{"formula": "samarium thorium arsenide (Sm3ThAs4)", "sg": "Cmmm", "xc": "DFT (PBEsol)", "energy to promote an f electron to empty band states (Hubbard-I limit) [eV]": 5.9}